We ran r2SCAN on a Ga atom (bonded to 4 O; 3.81 Å from the defect) at interstitial H (charge -1; as H on metal; nearest metals Zn at 1.7 Å, In at 1.9 Å, Ga at 2.9 Å, In at 3.1 Å and Ga at 3.5 Å) in a-InGaZnO₄ model prepared by cooling at 270 K/ps (remark: not checked against measurements; a learned potential made the glass; usually not the lowest form at this charge; includes a lasting rearrangement of the glass; without the cell's charged background, about 0.2 eV higher per unit of positive charge; with the core hole its sign may differ) and found that its Ga 1s binding energy shift in the initial-state approximation, relative to the Ga mean in the pristine film is 0.20 eV and its initial-state ΔBE(Ga 1s) vs. the same atom without the defect is 0.01 eV.